Simulation summary

Within r²SCAN molecular dynamics, a recoil event initiated on the oxygen sublattice of hafnium oxide (monoclinic baddeleyite structure, axes a < b < c, β = 99°, bonded to 4 Hf, 192-atom cell at 0 K, kicked along [-1 0.34 0.28], 20° from pointing at a bonded neighbour, on a line that passes 0.7 Å from the Hf atom 2.0 Å ahead) (remark: this method missed its lab check in oxides; the pseudopotentials are a few % off in the closest collision; from the kinematics of one head-on collision with a free atom) is found to have a minimum H ion energy to give the threshold recoil (for any lasting damage) of 127 eV, a minimum He ion energy to give the threshold recoil (for any lasting damage) of 44.4 eV, a minimum B ion energy to give the threshold recoil (for any lasting damage) of 29.5 eV, a minimum F ion energy to give the threshold recoil (for any lasting damage) of 28.6 eV, a minimum Ar ion energy to give the threshold recoil (for any lasting damage) of 34.8 eV and a minimum As ion energy to give the threshold recoil (for any lasting damage) of 49.0 eV.
Within harmonic transition-state theory on rev-vdW-DF2, N2H4* → 2 NH2* on O-precovered Ru(0001) (11.8 O/nm²) (1.02 nm² cell) (remark: this method missed its lab check on clean surfaces' barriers; the layer rearranges into a higher form than its reference, and a lower one may exist) is found to have a log10 of the forward rate constant in s⁻¹ (200 °C) of 3.4, a log10 of the forward rate constant in s⁻¹ (300 °C) of 5.0, a log10 of the forward rate constant in s⁻¹ (400 °C) of 6.2 and a log10 of the backward rate constant in s⁻¹ (300 °C, per site at unit coverages) of -1.9.
CH3CH2CH2N(CH3)CH3* → CH3CHCH2N(CH3)CH3* + H* on Ni/Si-terminated NiSi(111) was studied in harmonic transition-state theory on rev-vdW-DF2 (remark: this method missed its lab check on barriers), where its log10 of the forward rate constant in s⁻¹ (200 °C) equals 0.4, its log10 of the forward rate constant in s⁻¹ (300 °C) equals 2.5, its log10 of the forward rate constant in s⁻¹ (400 °C) equals 3.9, its log10 of the backward rate constant in s⁻¹ (300 °C, per site at unit coverages) equals -2.3 and its log10 of the reaction probability per collision from the gas (300 °C) equals -3.8.
Within r²SCAN+rVV10, lanthanum-doped wurtzite AlN (33.3% of cation sites) ((0001) film at +3% biaxial strain, one quasi-random Al32La16N48 cell) is found to have a mean Bader charge of Al of 2.46 e, a mean Bader charge of La of 1.81 e and a mean Bader charge of N of -2.25 e.